DFT results

Experimentally, SnO2 (P42/mnm) has an electron affinity of 4.45 eV. Within HSE06, α-PbO2-type stannic oxide(100) (film 9.6 angstroms in thickness) is found to have an electron affinity χ of 6.7 eV.
A (11-20) slab of aluminum monoxycarbide (Al2CO) (P-6m2) (film 8.6 angstroms in thickness) was studied in r2SCAN+rVV10, where its electron affinity χ equals 2.6 eV.
Within LDA, an ultrathin sheet of ordered SnSe0.5S1.5 is found to have an electron affinity χ of 5.6 eV.
Within HSE06@PBE, the (010) surface of In2AlP3 (Imm2) (6.1 Å film) is found to have an electron affinity χ of 4.4 eV.
Within PBE, a (100) slab of scandium aluminum nitride Sc5AlN6 (C2/m) (film 9.4 angstroms in thickness) is found to have an electron affinity χ of 2.6 eV.
A (100) slab of hafnium germanate (HfGeO4) (Cmmm) (film 6.6 angstroms in thickness) was studied in HSE06@PBE, where its electron affinity χ equals 6.1 eV.
Within PBEsol, the (11-20) surface of Mg4AlSb (R-3m) (4.7 Å film) is found to have an electron affinity χ of 3.3 eV.
Within r²SCAN, ZrGe2SiO8(010) (Cmmm) (film 9.6 angstroms in thickness) is found to have an electron affinity χ of 4.7 eV.